Calculated properties

formula; symmetry; system; method; near-Fermi-level density of states (DOS, window half-width ≈ 0.4 eV) [states/eV per atom]
tetragonal Ru4Pt2NiAl7; P4mm; under 6 GPa; PBEsol; 0.433
monoclinic ZrMo3Te8; Pm; under 0.5 GPa; vdW-DF-cx; 0.521
InGaSeTe; Cm; -; TPSS; 0.402
orthorhombic Pd12Sn3Sb; Pmm2; -; r²SCAN; 0.414